Computed values

Within r2SCAN+D4, GeAsH3Br4 [#4] is found to have a ρ of 3.32 g/cm^3 and an E_compound − E_competing phases of 107 meV/atom.

Within r2SCAN, cubic MnK2F6 is found to have a largest atomic magnetic moment of 2.43 Bohr magnetons, a magnetic polarization J of 0.00 T and a lowest energy among non-FM spin configurations, referenced to FM of -1 meV per magnetic atom.

Within PBE, α-Al11La3 is found to have a ρ of 4.00 g/cm^3, an E_compound − E_competing phases of -8 meV/atom, a cohesive energy E_c of 4.00 eV per atom and a DOS(E_F) of 0.29 per eV per atom.

TaNaSe2 [#194] was studied in r2SCAN, where its modulus of elasticity in shear equals 47 GPa and its Young's modulus equals 116 GPa.

Within r2SCAN+rVV10, PdLiTe [#129] is found to have a volume per atom of 19.1 Å³/atom.

NiMn2SrP2 [#164] was studied in r2SCAN, where its magnetic moment per atom equals 0.00 μ_B/atom.

BiCsOF2 [#12] was studied in r2SCAN, where its ρ equals 6.30 g/cm^3 and its cohesive energy E_c equals 3.80 eV per atom.

Within r2SCAN, GdLaCl6 [#2] is found to have a volume per atom of 25.8 Å³/atom.

Al10Ho3 [#71] was studied in PBE, where its bulk modulus B_0 equals 77 GPa.

Within r2SCAN+U, CoF3 [#62] is found to have a magnetic moment per atom of 0.00 μ_B/atom.

CoPO3F [#186] was studied in r2SCAN+rVV10, where its magnetic moment per atom equals 0.00 μ_B/atom.

AlNi2Y2 [#71] was studied in r2SCAN, where its ΔE_f equals -0.52 eV per atom.